Calculated properties

## orthorhombic PdSe2 (space group Pbca)
r2SCAN+rVV10 results
formation energy: -0.31 eV/atom

## strontium titanium oxide (Sr2Ti3O8) (space group Cmm2)
HSEsol results
formation energy: -3.33 eV/atom

## Li3F2 (space group R-3m)
r2SCAN+rVV10 results
formation energy: -2.48 eV/atom

## rocksalt GaN (space group Fm-3m)
DFT-r2SCAN results
formation energy: -0.18 eV/atom
measured: GaN (P63mc): formation enthalpy = -37.7 kcal/mol (standard heat of formation extracted from N2 equilibrium pressure curve, equilibrium N2 pressure)